A15 V3Pt, biaxially strained by +3% in the (110) plane, cell otherwise fixed by PBE => N(E) within ~0.2 eV of EF 1.474 states/eV per atom, average in-plane normal stress (+ tensile, − compressive) 12.92 GPa
SrFeCO2 in P4/mmm, (100) biaxial strain, ε = +2.4% by SevenNet-l3i5 (machine-learned potential) => volume per atom 12 Å³/atom